Calculated properties

- gas-phase dissociative electron attachment e⁻ + MoCpF → MoF + Cp⁻: r2SCAN-D4//ωB97X-D3(BJ) (remark: not checked against measurements) thermochemical threshold energy at 0 K 2.06 eV
- gas-phase dissociative electron attachment e⁻ + Ti(OEt)4 → Ti(OEt)3 + OEt⁻: PBE0-D3(BJ)//ωB97X-D3(BJ) (remark: not checked against measurements) thermochemical threshold energy at 0 K 2.37 eV
- gas-phase dissociative electron attachment e⁻ + SiMe(OMe)3 → Si(OMe)3 + CH3⁻: r2SCAN-D4//ωB97X-D3(BJ) (remark: not checked against measurements) thermochemical threshold energy at 0 K 3.93 eV
- the gas-phase dissociative electron attachment e⁻ + MgH(OiPr) → MgH + OiPr⁻: B2GP-PLYP-D3(BJ)//ωB97X-D3(BJ) (remark: not checked against measurements) thermochemical threshold energy at 0 K 2.48 eV